First-principles data

[HISS] an As vacancy near the interface of Al2O3 on As-terminated GaAs(001), 0.7 Å into the GaAs from interface 1, the upper As-terminated (001) face of GaAs against Al2O3 (remark: one site in one model; the defect moves or rebonds away from this site; includes a wider rearrangement of the stack; the same calculation in HSE06 missed its lab check): transition level above valence band of GaAs (+1/0) = 0.19 eV
[harmonic transition-state theory on optB88-vdW//rev-vdW-DF2] reaction Al(CH3)ClF* → Al(CH3)F* + Cl* on Al-terminated D023-ZrAl3(110) (remark: the same calculation in rev-vdW-DF2 missed its lab check on barriers): log10 of the forward rate constant in s⁻¹ (200 °C) = 11.2, log10 of the forward rate constant in s⁻¹ (300 °C) = 11.5, log10 of the forward rate constant in s⁻¹ (400 °C) = 11.7, log10 of the backward rate constant in s⁻¹ (300 °C, per site at unit coverages) = 11.8, log10 of the reaction probability per collision from the gas (300 °C) = 0.0
[one-shot HSE06 on r²SCAN+rVV10 orbitals and geometries] vacuum-separated HfO2 (101) slab containing 8 cation planes and constructed from the non-centrosymmetric orthorhombic structure (space group Pca2_1), polar axis c, at -1.5% biaxial strain, bare (remark: not checked against measurements; includes the effect of the field from its faces' net charge; it may have no barrier to the lower form; only metastable): excess energy per surface area (mean of both faces, relative to the equally strained crystal) = 1.977 J/m², energy relative to the bulk monoclinic (P21/c) phase without strain = 639.1 meV per cation
[r2SCAN meta-GGA] C on Si's site near the interface of nitrided SiO2 on the polar faces of 4H-SiC, 1.1 Å into the 4H-SiC from interface 2, the C face, (000-1), of 4H-SiC against nitrided SiO2, at a site bonded to 2 C + 2 N (remark: one site in one model; includes a wider rearrangement of the stack; the same calculation in HSE06 missed its lab check): transition level above valence band of 4H-SiC (0/-1) = 1.17 eV
[PBEsol on r²SCAN+rVV10 geometries] rutile TiO2 with 1 Y for Ti and 1 V for Ti in 16 formula units, lowest arrangement found, stress-free, space group P1, the ideal rutile cell's axes a ≤ b (remark: not checked against measurements; the rutile cell can't hold a distortion that may lower it): mean Born effective charge of Y along a = 4.08 e, mean Born effective charge of Y along b = 4.07 e, mean Born effective charge of Y along c = 5.38 e, mean Born effective charge of O along a = -2.94 e, mean Born effective charge of O along b = -2.94 e, mean Born effective charge of O along c = -3.59 e
[r2SCAN meta-GGA] diamond cubic Si (#227), Bi_Si-Te_Si pair, net spin 0 μB at charge +1 and 1 μB at charge 0 (remark: it has rearranged away from the named sites; depends on the cell's size; such energies were too low in their lab check): vertical photoionization energy (electron release from charge 0) = 0.10 eV, vertical emission energy if radiative (hole capture at charge 0) = 0.67 eV, vertical photoionization energy (hole release from charge +1) = 0.73 eV
[r2SCAN meta-GGA] ZB GaAs, Ga_As-S_As pair, in its lowest form at each charge: transition level above valence band (0/-1) = 0.33 eV, pressure coefficient of the transition level's height above the valence band (0/-1) = 3 meV/GPa, pressure coefficient of the transition level's depth below the conduction band (0/-1) = 107 meV/GPa
[one-shot HSE06 on r²SCAN+rVV10 orbitals and geometries] vacuum-separated HfO2 (001) slab containing 6 cation planes and constructed from the non-centrosymmetric orthorhombic structure (space group Pca2_1), polar axis c, 1×2 cell, with 2 × (OH⁻ added on the positive face and H⁺ added on the negative face), doped with 1 Al for Hf and 1 F for O per 52 Å² cell, dopants in the outermost cation layer at the polarization's negative face (remark: the same calculation in r2SCAN+rVV10 missed its lab check; includes a rearrangement of a face with the dopants in the middle): segregation energy from the film's middle (negative if favorable) = -1.195 eV per Al
[HSE06 on r²SCAN geometries] an extra Ru atom in amorphous La2O3, mean over cells' lowest sites (remark: not checked against measurements; a learned potential made the glass): transition level above valence band (+4/+3) = 1.50 eV, transition level above valence band (+3/+2) = 2.41 eV, transition level above valence band (+2/+1) = 3.21 eV
[rev-vdW-DF2] reaction Si2H6* + F* → SiH3SiH2* + HF* on Si-terminated IrSi(011) (axes b < a < c) precovered with 5.1 F per nm², 1.57 nm² cell (remark: this method missed its lab check on clean surfaces' barriers; an adsorbed state may be short-lived; it may split as it lands; the surface itself rearranges; the layer rearranges into a higher form than its reference, and a lower one may exist; the barrier may be too high, as the path starts above the reactants' lowest state; the saddle has no imaginary mode on a rigid slab; DFT didn't follow the whole path): activation barrier from the separately adsorbed reactants = 0.79 eV
[PBE0-D3(BJ)//ωB97X-D3(BJ)] the gas-phase dissociation MnCp(CO)(PF3) → MnCp(PF3) + CO (remark: not checked against measurements; a ground state's spin is unsure): bond dissociation energy at 0 K = 1.23 eV
[r²SCAN+rVV10] amorphous HfSiO4, reaction Si-O + NH3 → Si-NH2 + H-O of one molecule with one Si-O bond, at one 1.59 Å bond picked for a low transition state, with the attacked Si bonded to 4 O, and the leaving O to 1 Si and 1 Hf at an angle of 117° to the bond, at the transition state (remark: a learned potential made the glass; other bonds change too; the attacked bond doesn't fully break): imaginary wavenumber with the rest of the glass held still = 92 cm-1, distance from the attacked Si to the leaving O = 1.69 Å, distance from the attacked Si to the molecule's N = 2.45 Å, distance from the molecule's N to the transferred H = 2.13 Å, distance from the leaving O to the transferred H = 0.97 Å
[binary-encounter-Bethe (BEB) theory on G0W0 levels//ωB97X-D3(BJ)] gaseous La(NEtMe)2(OH), name: bis(ethylmethylamido)(hydroxo)lanthanum (remark: not checked against measurements): total electron-impact ionization cross section at 50 eV = 31.1 Å², total electron-impact ionization cross section at 70 eV = 32.7 Å², total electron-impact ionization cross section at 100 eV = 31.6 Å², total electron-impact ionization cross section at 200 eV = 24.9 Å², total electron-impact ionization cross section at 500 eV = 14.5 Å², total electron-impact ionization cross section at 1000 eV = 8.78 Å²
[r²SCAN on r²SCAN+rVV10 geometries] bare TiN (100) substrate, surface Ti atom (bonded to 5 N, and to N of the adsorbate; level with the adsorbate-free surface's top heavy atom) beside intact adsorbed Sn(NMe2)4, coverage 0.86 per nm² (remark: at best metastable, as a reacted form is lower): Bader charge of Ti (ground state) = 1.86 e, Bader charge of Ti (with the core hole, counting its charge) = 1.48 e
[HSEsol] diamond-cubic Ge, Vac_Ge-Vac_Ge pair, in its lowest form at each charge (remark: the spin is unsure): relaxation volume (charge -3, Fermi level at the valence band top) = -30.7 Å³, relaxation volume (charge -3, Fermi level at the conduction band bottom) = -54.2 Å³, slope of the formation energy with tensile biaxial strain in the (001) plane (charge -3, Fermi level at the valence band top, minimum over orientations) = 170 meV/%, slope of the formation energy with tensile biaxial strain in the (001) plane (charge -3, Fermi level at the valence band top, maximum over orientations) = 227 meV/%, slope of the formation energy with tensile strain under uniaxial stress along [110] (charge -3, Fermi level at the valence band top, minimum over orientations) = 61 meV/%, slope of the formation energy with tensile strain under uniaxial stress along [110] (charge -3, Fermi level at the valence band top, maximum over orientations) = 160 meV/%
[CCSD(T)//ωB97X-D3(BJ)] reaction of InF2I with HI to form InFI2 and HF in the gas phase: reaction enthalpy at 298 K = -89.7 kJ/mol
[ωB97M-V//r²SCAN+rVV10] mono-H diamond(100)-(2×1), one H per dimer atom, etch step H2O2(g) → H2O (near the surface, with no covalent bond to it) + O (on a further C and a further H), with the surface's C-H parted (the first reaction of H2O2 near the C-C dimer bond of (*C)2(*CH)CH), 1.01 nm² cell (remark: not checked against measurements): adsorption energy before reaction (negative if bound) = -0.19 eV, reaction energy (from the separated reactants to the product) = -3.21 eV
[HISS] an O vacancy near the interface of HfO2 on GaN(0001), 1.5 Å into the amorphous HfO2 from interface 2, the N face, (000-1), of GaN against HfO2, at a site bonded to 3 Hf, Fermi level at the VBM of GaN, against O2 molecules (remark: one site in one model; the defect moves or rebonds away from this site; not checked against measurements): formation energy (charge 0) = 6.45 eV
[LDA on r²SCAN+rVV10 geometries] free-standing rs-MgO(100) (bulk space group Fm-3m, thickness of 7 cation layers), 3×3 cell, bare, doped with 1 Ba for Mg per 79 Å² cell, dopants in the second cation layer (remark: the same calculation in r2SCAN+rVV10 missed its lab check): segregation energy from the film's middle (negative if favorable) = -0.390 eV per Ba
[r2SCAN meta-GGA] amorphous In-Ga-O with In:Ga = 1:1, Ga atom (bonded to 4 O; 3.39 Å from the defect) at an O vacancy (charge +2; the missing O was bonded to 3 In and 1 Ga; nearest metals In at 2.1 Å, Ga at 2.2 Å, In at 2.3 Å, In at 2.6 Å and Ga at 3.4 Å) (remark: not checked against measurements; a learned potential made the glass; without the cell's charged background, about 0.2 eV higher per unit of positive charge; with the core hole its sign may differ): initial-state Ga 1s binding-energy shift (relative to its element's mean in the defect-free film) = 0.20 eV, initial-state Ga 1s binding-energy shift (relative to the same atom without the defect) = 0.18 eV
[PBEsol on HSE06 geometries] 2H-AlN, C_N-Li_Al pair, charge -2, spin 1/2, about C3v symmetry, nucleus: Al with 4 N at 1.87 to 1.90 Å, 4.25 Å from the atom with the most spin, mean of 6 alike (remark: the isotropic part lacks core polarization): isotropic ²⁷Al hyperfine coupling a = 1.55 MHz, axial ²⁷Al hyperfine coupling b (A∥ = a + 2b) = 0.45 MHz
[HSE06 hybrid DFT] Aurivillius-phase SrBi2Ta2O9 (#36), Ga_Ta defect: distance from the Ga atom to its nearest neighbour, O (charge -2) = 1.93 Å, displacement of the Ga atom from the lattice site (charge -2) = 0.03 Å
[rev-vdW-DF2] the reaction HCl* → Cl* + H* on Si-terminated tetragonal WSi2(112) precovered with 12.1 F per nm², 1.24 nm² cell (remark: not checked against measurements; the surface itself rearranges; the layer rearranges into a higher form than its reference, and a lower one may exist; the layer has a lower arrangement that the search missed; the search may have missed a lower arrangement of the layer; may include a further rebuilding of the surface): reaction energy (each species adsorbed separately) = -0.93 eV
[one-shot HSE06 on r²SCAN+rVV10 orbitals and geometries] slab model of the antipolar orthorhombic Pbca Hf0.5Zr0.5O2 (001) surface (free-standing, 6 cation layers), indexed on a 10.0 × 5.2 × 5.1 Å cell, Hf and Zr in alternate planes, with 2 × (O replaced by NH) on each face per 53 Å² cell (remark: not checked against measurements; sensitive to the arrangement of H; the k-mesh can miss a band edge): ionisation energy (mean of both faces) = 7.15 eV, electron affinity (mean of both faces) = 2.36 eV, calculated band gap (counting any surface states) = 4.79 eV
[PBEsol at r²SCAN's lattice] wurtzite GaN (#186), B_Ga-Li_i pair, charge +1, Cs symmetry: bond length Li-N (the shortest at the defect) = 1.873 Å, bond length B-N (the shortest at the defect) = 1.588 Å
[transition-state theory on rev-vdW-DF2//r²SCAN+rVV10] Cu(110) surface, no adsorbates or surface termination groups, reaction N2H4 → NHNH2* + H* (dissociative adsorption), 1.08 nm² cell (remark: r2SCAN+rVV10 missed its lab check on barriers): log10 of the rate of crossing the barrier in s⁻¹ (from the gas at 1 Torr, per free site, 300 °C) = 4.0, log10 of the rate of crossing the barrier in s⁻¹ (from the gas at 1 Torr, per free site, 400 °C) = 3.6, log10 of the rate constant of crossing the barrier in s⁻¹ (from the adsorbed state, 100 °C) = 1.4, log10 of the rate constant of crossing the barrier in s⁻¹ (from the adsorbed state, 200 °C) = 3.9, log10 of the rate constant of crossing the barrier in s⁻¹ (from the adsorbed state, 300 °C) = 5.5, log10 of the rate constant of crossing the barrier in s⁻¹ (from the adsorbed state, 400 °C) = 6.6
[r²SCAN + transition-state theory with a kT/h prefactor] a regular Si-O bond near the interface of orthorhombic Hf0.5Zr0.5O2(100) on amorphous SiO2, 0.6 Å into the amorphous SiO2 from interface 1, total charge 0, reaction: among the atoms of Si-O + NH3, a step that breaks Hf-O, Hf-O and N-H and forms Hf-O and O-H (remark: one path at one site in one model; a more direct path may be much lower; not checked against measurements): log10 of the zero-point-corrected forward rate per second (at 125 °C) = -20.7, log10 of the zero-point-corrected forward rate per second (at 400 °C) = -6.7, log10 of the zero-point-corrected reverse rate per second (at 125 °C) = 10.1, log10 of the zero-point-corrected reverse rate per second (at 400 °C) = 11.5
[rev-vdW-DF2] (2×2)-O/Ru(0001), 0.25 ML in hcp hollow sites, band of the Al-C stretch of CH3 bonded to Al and Ru (mixed with the symmetric Ru-O stretch of O bonded to Al and three Ru; Al-C stretch of CH3 bonded to Al; the lower in wavenumber of 2 such; one mode per cell) at the reacting site after the step AlMe3 → AlMe2* + Me*, 1.0 nm² cell (remark: not checked against measurements; the product may have lower forms): infrared intensity (per cell, field normal to the surface) = 14 km/mol
[transition-state theory on r²SCAN+rVV10] isolated Co atom on Pt(111) precovered with 1/4 monolayer of C (remark: not checked against measurements; the added element's arrangement is assumed): rate per path of hopping in the easiest direction (25 °C) = 1200 s⁻¹, rate per path of hopping in the easiest direction (100 °C) = 99000 s⁻¹, rate per path of hopping in the easiest direction (250 °C) = 1.5e+07 s⁻¹, rate per path of hopping in the easiest direction (400 °C) = 2.3e+08 s⁻¹
[LC-ωPBE-D3(BJ)/SMD//B3LYP-D4] aqueous cleavage of the Si-O bond of Si(OH)3-OH by water (helped by ethylenediamine), 3 further explicit waters, etchant at 1 mol/L, associative path (remark: this method missed its lab check; the change with temperature is unreliable): log10 of the Eyring rate per bond in s⁻¹ (80 °C, 1 mol/L of etchant) = 3.6
[r2SCAN meta-GGA] interstitial H near the interface of pseudomorphic Al0.25Ga0.75As on GaAs(001), 7.0 Å into the GaAs from interface 2, bonded to 1 As + 1 Ga at charge +1, bonded to 1 Ga at charge -1 (remark: one site in one model; shallow levels aren't counted; its depth differs with its charge): stable charge with the Fermi level at the VBM of GaAs = 1 e, stable charge with the Fermi level at the CBM of GaAs = -1 e
[r2SCAN meta-GGA] SiC (#216), in hydrostatic tension: distance between the Si-C neighbours that the load stretches most (at 10% mean linear strain) = 2.074 Å, distance between the Si-C neighbours that the load stretches most (at 12% mean linear strain) = 2.112 Å, distance between the Si-C neighbours that the load stretches most (at 14% mean linear strain) = 2.150 Å, distance between the Si-C neighbours that the load stretches most (at 16% mean linear strain) = 2.187 Å, distance between the Si-C neighbours that the load stretches most (at 18% mean linear strain) = 2.225 Å, distance between the Si-C neighbours that the load stretches most (at 20% mean linear strain) = 2.263 Å